crystal, space group, method, rms displacement along one axis at 298 K (Nb) [Å], rms displacement along one axis at 298 K (Co) [Å], rms displacement along one axis at 298 K (C) [Å]
CCo2Nb4, "Fd-3m, No. 227", r²SCAN, 0.060, 0.076, 0.063